CH3NC(CH3)(O)NCH3 on the (111) surface of iridium by rev-vdW-DF2 -> shortest N-Ir distance (adsorbate N, surface Ir) 1.96 Å, shortest O-Ir distance (adsorbate O, surface Ir) 1.98 Å, maximum C-N bond length within the adsorbate 1.49 Å, d_C–C of the adsorbed species 1.53 Å, C–O bond length in the adsorbate 1.39 Å